Simulation summary

LDA gives the Sn3InAg(110) surface [C2/m] (12.7 Å slab) (remark: doubtful: it includes the strain energy of another functional's geometry) a surface energy of 0.57 J/m2.
r²SCAN gives the BeSrSbH(11-20) surface [P3m1] (4.2 Å slab) a surface energy of 0.73 J/m2.
r²SCAN predicts that the Al4NiLa2Ge2(101) surface [I4/mmm] (8.3 Å slab) has a surface energy of 1.15 J/m2.
vdW-DF-cx predicts that the RuNbGe(11-20) surface [P-6m2] (10.6 Å slab) (remark: doubtful: it includes the strain energy of another functional's geometry) has a surface energy of 2.65 J/m2.
r²SCAN gives the Cu3SbTe4(100) surface [I-42m] (9.0 Å slab) a surface energy of 0.49 J/m2.
BEEF-vdW gives the Os2B3(10-10) surface [P6_3/mmc] (10.1 Å slab) a surface energy of 2.67 J/m2.
GGA-PBEsol gives the Cs3BP2(110) surface [C2/c] (19.8 Å slab) a surface energy of 0.19 J/m2.
SG4 gives the InNbTaC(11-20) surface [P-6m2] (6.3 Å slab) (remark: doubtful: it includes the strain energy of another functional's geometry) a surface energy of 2.58 J/m2.
HISS gives the GaPtCa(11-20) surface [P-6m2] (4.3 Å slab) (remark: doubtful: it includes the strain energy of another functional's geometry) a surface energy of 0.93 J/m2.
GGA-PBEsol gives the (11-20) surface of NbCu2 [P6/mmm] (10.6 Å film) a surface energy of 2.49 J/m2.
r2SCAN+SOC predicts that the HgAg2Br4(101) surface [I-42m] (10.7 Å slab) (remark: doubtful: it includes the strain energy of another functional's geometry) has a surface energy of 0.11 J/m2.
r²SCAN gives the ZnCaBa(110) surface [P4/nmm] (5.4 Å slab) a surface energy of 0.46 J/m2.
r2SCAN+SOC predicts that the Zn2IrY3Mg3(10-10) surface [P-62m] (12.3 Å slab) (remark: doubtful: it includes the strain energy of another functional's geometry) has a surface energy of 1.14 J/m2.
MACE-MPA-0 (machine-learned potential) predicts that the (110) surface of RuNi2Ga3 [P4/mmm] (8.5 Å film) has a surface energy of 1.17 J/m2.
SG4 gives the (010) surface of Sr2NiGe2 [C2/m] (6.4 Å film) (remark: doubtful: it includes the strain energy of another functional's geometry) a surface energy of 0.98 J/m2.
r²SCAN predicts that the (10-10) surface of Rh2Pt7 [P-31m] (8.2 Å film) has a surface energy of 2.22 J/m2.
GGA-PBEsol predicts that the HgAsP(11-20) surface [R3m] (7.0 Å slab) has a surface energy of 0.36 J/m2.
GGA-PBEsol gives the (001) surface of Mg3MoN3 [Cmcm] (8.9 Å film) a surface energy of 1.00 J/m2.
TM gives the FeLuNO(110) surface [P4/mmm] (6.9 Å slab) (remark: doubtful: it includes the strain energy of another functional's geometry) a surface energy of 1.10 J/m2.
LDA+U predicts that the Ti2NiO5(001) surface [Cmcm] (14.8 Å slab) (remark: doubtful: it includes the strain energy of another functional's geometry) has a surface energy of 1.82 J/m2.
GGA-PBEsol predicts that the SnCdPb3S5(11-20) surface [R3m] (8.2 Å slab) has a surface energy of 0.31 J/m2.
r2SCAN+SOC predicts that the Cu5Pd6Ta(010) surface [Cmmm] (17.6 Å slab) (remark: doubtful: it includes the strain energy of another functional's geometry) has a surface energy of 1.61 J/m2.
N12 predicts that the Rh2Sb(100) surface [Pnma] (5.7 Å slab) (remark: doubtful: it includes the strain energy of another functional's geometry) has a surface energy of 1.18 J/m2.
GGA-PBEsol predicts that the Au3BaSi(100) surface [I4mm] (4.7 Å slab) has a surface energy of 0.79 J/m2.